Simulation summary

c-Si, O–Se defect pair (O_i–Se_Si), net spin 0 μB at charge +2 and 1 μB at charge +1; DD-r2SCAN (remark: such barriers missed their lab check, and real ones can be far lower); electron capture barrier from Marcus theory (initial charge state +2) 1.78 eV; classical hole capture barrier at charge +1 from the configuration coordinate diagram 1.22 eV; activation barrier for capture of a hole at charge +1, Marcus model 1.14 eV
m-HfO2, Na atom occupying a Hf lattice site (NaHf), net spin 1 μB at charge 0 and 0 μB at charge -1, in a metastable form at charge -1; HISS (remark: one vibration describes it poorly; the host also self-traps holes; such barriers missed their lab check, and real ones can be far lower); activation barrier for capture of a hole at charge -1, Marcus model 0.01 eV